Calculated properties

Formula & Symmetry & Theory & Volume [Å³/atom] \\
\hline
Li7NpS6 & R3 & DFT (r2SCAN) & 18.5 \\
ScZnZr$_4$ & No. 123 & DFT (r2SCAN) & 22.1 \\
Al$_3$NbPd$_{12}$ & No. 123 & DFT (r2SCAN) & 14.7 \\
Ca$_2$IrLa & No. 62 & DFT (r2SCAN) & 30.8 \\
Y3IrCu2Al3 & P-62m & DFT (r2SCAN) & 19.3 \\
CaCuPt & No. 74 & DFT (r2SCAN) & 17.5 \\
AuCu$_4$Pd$_7$ & No. 164 & DFT (r2SCAN) & 14.2 \\
CuMgRuZn & No. 47 & DFT (r2SCAN) & 13.7 \\
RhSnZr$_6$ & No. 200 & DFT (r2SCAN) & 21.1 \\
Al$_8$Fe$_4$Sr & No. 139 & DFT (r2SCAN) & 15.3 \\
CrCu$_2$O$_4$ & No. 227 & r2SCAN+U & 10.0 \\
OPtSc$_4$Sn & No. 63 & DFT (r2SCAN) & 19.1 \\
Br$_2$Cl$_2$Pt & No. 65 & r2SCAN+rVV10 & 24.2 \\
InK$_4$O$_{12}$Pu$_3$ & No. 2 & r2SCAN+U & 15.1 \\
Au$_4$CuSrZn$_2$ & No. 166 & DFT (r2SCAN) & 19.2 \\
GaNi$_5$Pt$_6$ & No. 65 & DFT (r2SCAN) & 13.3 \\